Simulation summary

Compound  Space group  Functional  net magnetic moment μ [μB per atom]
LiGdCu₂As₂  P3̄m1, #164  r2SCAN  1.17
RuAs₃O₉  P1̄, #2  r2SCAN  0.00
EuPdIn  P6̄2m, #189  r2SCAN  0.00
Hf₂Mn₃Si₄  P2₁/c, #14  r2SCAN  0.00
CeCr(PO₄)₂  P3̄, #147  r2SCAN+U  0.17
LiHgPd₂F₈  C2/m, #12  r2SCAN  0.00
BaMn₂O₃  Immm, #71  r2SCAN+U  0.00
Zr₆CoZn₂  P6̄2m, #189  r2SCAN  0.00
NiPt6Cu2  Fmmm  r2SCAN  0.00
HfTi₄Nb  P2₁/m, #11  r2SCAN  0.00
K₂Ni₂Mo₃O₁₂  P2₁/c, #14  r2SCAN+U  0.00
RbZnVCl₆  C2, #5  r2SCAN+U+rVV10  0.00
CrI₂  C2/m, #12  r2SCAN+U+rVV10  0.00
Rb₃TlCr₂Br₉  P3̄m1, #164  r2SCAN+U+rVV10  0.00
EuAl₂S₄  Cccm, #66  r2SCAN  1.00
Sc2CoZn3  R-3m  r2SCAN  0.12